In2TeSe (R-3m), S substituting for Se, 1 in 7 / mBEEF (remark: doubtful: it includes the strain energy of another functional's geometry) / ΔE_sub: 0.1 eV
hexagonal Ga2S3 (P61), Bi substituting for S (site 3 of 3), 1 in 18 / hybrid DFT (HSE06) / calculated widest gap in the density of states around E_F: 1.111 eV / calculated HOMO-LUMO energy gap ΔE_HL: 1.111 eV / net μ_spin per cell: 1 Bohr magnetons / highest spin moment of any atom: 0.312 Bohr magnetons; vs measured: undoped Ga2S3 (Cc): band gap = 3.4 eV
Ba1 Cu2 In1 (#166) / rev-vdW-DF2 (remark: doubtful: it includes the strain energy of another functional's geometry) / ΔE_f: -0.2 eV/atom
As1 In7 Sb6 (#119), neutral indium vacancy (VIn) (site 2 of 4), 28-atom supercell, elemental reference states / hybrid DFT (HSE06) (remark: doubtful: it includes the strain energy of another functional's geometry) / formation energy E_f: 3.3 eV
Hf1 Sn1 Zr1 (#129), (100)-oriented surface, 10.2 Å slab / N12 / DOS near E_F (about ±0.2 eV): 1.222 states/eV per atom
Cl6 Nb1 Rb2 (#225), tellurium replacing chlorine (TeCl), 1 of 24 replaced / DFT (PBEsol) / ΔE_sub: 2.0 eV
Pd4Au2Ag (P1), neutral Pd vacancy (site 8 of 8), 28-atom cell / DFT (r2SCAN) / DOS near E_F (about ±0.4 eV): 0.934 states/eV per atom
chalcopyrite MgGeAs2, tantalum replacing germanium (TaGe), 1 of 8 replaced / r2SCAN+rVV10 / ΔE_sub: 0.8 eV